DFT results

DFT (r2SCAN) run on CaSO4 (I41/amd) finished: lattice parameter along the a axis = 6.988 Å, cell length c = 6.074 Å, volumetric mass density = 3.048 g cm⁻³, average nearest-neighbor distance ⟨dNN⟩ = 1.630 Å [lab value: CaSO4 (anhydrite, Cmcm): density = 2.963 g/cm³ (299 K)]
DFT (r2SCAN) run on AgO (P4_2/mmc) finished: lattice parameter along the a axis = 3.236 Å, cell length c = 5.545 Å, volumetric mass density = 7.084 g cm⁻³, average nearest-neighbor distance ⟨dNN⟩ = 2.131 Å [lab value: AgO (P21/c): density = 7.44 g/cm³ (293 K)]
DFT-PBEsol run on VCrIr3Mn3 (P-6m2), -1% uniaxial strain along [11-20] finished: lattice parameter along the a axis = 5.246 Å, cell length c = 4.125 Å, volumetric mass density = 14.36 g cm⁻³, average nearest-neighbor distance ⟨dNN⟩ = 2.529 Å, minimum distance from Cr to its nearest neighbors = 2.515 Å, largest Cr–ligand distance in the first coordination shell = 2.624 Å
DFT (r2SCAN) run on SnZr2Mg (P4/mmm) finished: lattice parameter along the a axis = 4.387 Å, cell length c = 4.519 Å, volumetric mass density = 6.216 g cm⁻³, average nearest-neighbor distance ⟨dNN⟩ = 3.102 Å
hybrid DFT (HSE06) run on HgZn2CdSeTe3 (Cm) finished: lattice parameter along the a axis = 8.823 Å, cell length b = 8.790 Å, cell length c = 6.291 Å, volumetric mass density = 6.163 g cm⁻³, average nearest-neighbor distance ⟨dNN⟩ = 2.624 Å, ∠(a, c) of the conventional cell = 90.17 deg
DFT (r2SCAN) run on Ag4CaP2 (Cmmm), at 5 GPa finished: lattice parameter along the a axis = 4.068 Å, cell length b = 14.85 Å, cell length c = 4.046 Å, volumetric mass density = 7.248 g cm⁻³, average nearest-neighbor distance ⟨dNN⟩ = 2.536 Å, minimum distance from Ag to its nearest neighbors = 2.569 Å
DFT (r2SCAN) run on chalcopyrite ZnSiN2, at 3 GPa finished: lattice parameter along the a axis = 4.424 Å, cell length c = 8.264 Å, volumetric mass density = 4.988 g cm⁻³, average nearest-neighbor distance ⟨dNN⟩ = 1.813 Å, minimum distance from Si to its nearest neighbors = 1.740 Å, largest Si–ligand distance in the first coordination shell = 1.740 Å
DFT (r2SCAN) run on Li2ClBr (P-4m2) finished: lattice parameter along the a axis = 4.010 Å, cell length c = 5.629 Å, volumetric mass density = 2.370 g cm⁻³, average nearest-neighbor distance ⟨dNN⟩ = 2.421 Å, minimum distance from Br to its nearest neighbors = 2.513 Å, largest Br–ligand distance in the first coordination shell = 2.513 Å
DFT (r2SCAN) run on Au5Ta (C2/m), +3% biaxial strain in the (001) plane finished: lattice parameter along the a axis = 12.68 Å, cell length b = 2.962 Å, cell length c = 5.937 Å, volumetric mass density = 18.00 g cm⁻³, average nearest-neighbor distance ⟨dNN⟩ = 2.863 Å, minimum distance from Ta to its nearest neighbors = 2.860 Å
DFT (r2SCAN) run on GaSnAgF6 (P3), -1.5% biaxial strain in the (0001) plane finished: lattice parameter along the a axis = 5.508 Å, volumetric mass density = 5.618 g cm⁻³, strain perpendicular to the (0001) plane = 1.408 %
DFT (r2SCAN) run on AlHg2KS4 (I222), at 1.5 GPa finished: lattice parameter along the a axis = 6.447 Å, cell length b = 7.437 Å, cell length c = 8.219 Å, volumetric mass density = 5.018 g cm⁻³, average nearest-neighbor distance ⟨dNN⟩ = 2.418 Å, minimum distance from Al to its nearest neighbors = 2.257 Å
rVV10 run on IBr (P2_1/c), at 1 GPa finished: lattice parameter along the a axis = 11.87 Å, cell length b = 4.203 Å, cell length c = 12.80 Å, volumetric mass density = 4.991 g cm⁻³, average nearest-neighbor distance ⟨dNN⟩ = 2.694 Å, minimum distance from I to its nearest neighbors = 2.624 Å [lab value: IBr (Cmc21) at ambient pressure: density = 4.4157 g/cm³ (273 K)]
DFT-PBEsol run on Rb2TaNbS6 (Imm2) finished: lattice parameter along the a axis = 7.233 Å, cell length b = 8.520 Å, cell length c = 8.431 Å
DFT (r2SCAN) run on Mo2SrSi2C (P4/mmm) finished: lattice parameter along the a axis = 4.213 Å, cell length c = 5.594 Å, volumetric mass density = 5.814 g cm⁻³, average nearest-neighbor distance ⟨dNN⟩ = 2.362 Å, average nearest-neighbor distance around Si (CN = 5) = 2.590 Å
DFT (r2SCAN) run on ScBiSbInO6 (R3), at 6 GPa finished: lattice parameter along the a axis = 5.762 Å, cell length c = 14.03 Å, volumetric mass density = 7.240 g cm⁻³, average nearest-neighbor distance ⟨dNN⟩ = 2.068 Å, minimum distance from In to its nearest neighbors = 2.100 Å, largest In–ligand distance in the first coordination shell = 2.204 Å
DFT (r2SCAN) run on Al3P2As (P-4m2), at 2 GPa finished: lattice parameter along the a axis = 3.890 Å, cell length c = 16.48 Å, volumetric mass density = 2.901 g cm⁻³, average nearest-neighbor distance ⟨dNN⟩ = 2.376 Å, minimum distance from Al to its nearest neighbors = 2.362 Å, largest Al–ligand distance in the first coordination shell = 2.419 Å
r2SCAN+D3(BJ) run on O1-NiO2, +0.75% uniaxial strain along [1-100] finished: lattice parameter along the a axis = 2.795 Å, cell length c = 4.339 Å, volumetric mass density = 5.154 g cm⁻³, average nearest-neighbor distance ⟨dNN⟩ = 1.862 Å, minimum distance from O to its nearest neighbors = 1.862 Å, largest O–ligand distance in the first coordination shell = 1.867 Å
DFT (r2SCAN) run on TiO (P-6m2) finished: lattice parameter along the a axis = 2.804 Å, cell length c = 2.818 Å, volumetric mass density = 5.528 g cm⁻³, average nearest-neighbor distance ⟨dNN⟩ = 2.146 Å, average nearest-neighbor distance around O (CN = 6) = 2.146 Å [lab value: TiO (cubic, Fm-3m): density = 4.95 g/cm³ (298 K)]
DFT (r2SCAN) run on CrTaC (P3m1), +0.75% biaxial strain in the (11-20) plane finished: lattice parameter along the a axis = 3.014 Å, cell length c = 4.568 Å, volumetric mass density = 11.38 g cm⁻³, average nearest-neighbor distance ⟨dNN⟩ = 2.045 Å, minimum distance from Cr to its nearest neighbors = 1.984 Å, largest Cr–ligand distance in the first coordination shell = 1.999 Å
DFT (r2SCAN) run on Pd2Pt (P-3m1) finished: lattice parameter along the a axis = 2.762 Å, cell length c = 6.808 Å, volumetric mass density = 15.05 g cm⁻³, average nearest-neighbor distance ⟨dNN⟩ = 2.757 Å, average nearest-neighbor distance around Pd (CN = 12) = 2.766 Å
hybrid DFT (HSE06) run on CdHgS2 (P-4m2), at 4 GPa finished: lattice parameter along the a axis = 4.099 Å, cell length c = 11.55 Å, volumetric mass density = 6.454 g cm⁻³, average nearest-neighbor distance ⟨dNN⟩ = 2.505 Å, minimum distance from Cd to its nearest neighbors = 2.499 Å, largest Cd–ligand distance in the first coordination shell = 2.500 Å
DFT (r2SCAN) run on AgLiSO4 (I-4) finished: lattice parameter along the a axis = 5.085 Å, cell length c = 7.481 Å, volumetric mass density = 3.621 g cm⁻³, average nearest-neighbor distance ⟨dNN⟩ = 1.675 Å
DFT (r2SCAN) run on R-Nb2O5 (C2/m), -1% uniaxial strain along [010] finished: lattice parameter along the a axis = 12.96 Å, cell length b = 3.785 Å, cell length c = 3.985 Å, volumetric mass density = 4.514 g cm⁻³, average nearest-neighbor distance ⟨dNN⟩ = 1.851 Å, minimum distance from Nb to its nearest neighbors = 1.774 Å [lab value: unstrained Nb2O5 (phase not stated): density = 4.548 g/cm³ (293 K)]
DFT (r2SCAN) run on Sc4S (R-3m), at 0.5 GPa finished: lattice parameter along the a axis = 3.426 Å, cell length c = 33.43 Å, volumetric mass density = 3.106 g cm⁻³, average nearest-neighbor distance ⟨dNN⟩ = 2.849 Å, minimum distance from Sc to its nearest neighbors = 2.548 Å, largest Sc–ligand distance in the first coordination shell = 3.426 Å